Q: What does r2SCAN+rVV10 give for one He atom in amorphous GeSe<sub>2</sub> network (at one cell's bottleneck, centred 2.46 Å from the nearest atom of the undisturbed glass, closest contact He to Se 2.82 Å, at the transition state) (remark: a learned potential made the glass)?
A: The highest harmonic frequency of the guest (host atoms fixed) is 350 cm⁻¹ and the harmonic vibrational frequency of the guest's 2nd highest mode with the glass atoms frozen is 190 cm⁻¹.

Task: estimate the r2SCAN+rVV10 result for one Ne atom in amorphous GeS<sub>2</sub> network (at one cell's lowest site, centred 3.13 Å from the nearest atom of the undisturbed glass, closest contact Ne to S 3.15 Å, at rest) (remark: a learned potential made the glass).
Answer: highest harmonic frequency of the guest (host atoms fixed) 80 cm⁻¹, harmonic vibrational frequency of the guest's 2nd highest mode with the glass atoms frozen 60 cm⁻¹ and 3rd highest harmonic vibrational wavenumber of the guest in the rigid glass 50 cm⁻¹